First-principles data

crystal	system	functional	remark	O 1s BE shift (initial state only) vs. mean O BE of the defect-free film [eV]	change in the atom's initial-state O 1s binding energy on introducing the defect [eV]
low-density non-crystalline InGaZnO4 (mass density 5.24 g/cm³)	O atom (bonded to 1 In, 1 Ga and 1 Zn; 2.77 Å from the defect) at interstitial H (charge -1; as a hydroxyl; nearest metals Zn at 2.4 Å, In at 2.6 Å, In at 3.0 Å, Ga at 3.2 Å and Ga at 3.2 Å)	r2SCAN	not checked against measurements; a learned potential made the glass; metals trap two of the electrons, and in HSE06 such forms are almost never as stable as charge +1; includes a lasting rearrangement of the glass; without the cell's charged background, about 0.2 eV higher per unit of positive charge; with the core hole its sign may differ	0.15	0.19
amorphous mixed oxide of indium, gallium and zinc in the atomic proportions 2:1:1	O atom (neighbours In at 2.06 Å (which has 5 O), In at 2.13 Å (6 O), In at 2.15 Å (5 O); 2.97 Å from the defect) at an O vacancy (charge +2; the missing O was bonded to 1 In and 2 Ga; nearest metals In at 2.1 Å, Ga at 2.6 Å, Ga at 2.7 Å, Zn at 3.2 Å and In at 3.3 Å)	r2SCAN	not checked against measurements; a learned potential made the glass; without the cell's charged background, about 0.2 eV higher per unit of positive charge; with the core hole its sign may differ	-0.87	-1.05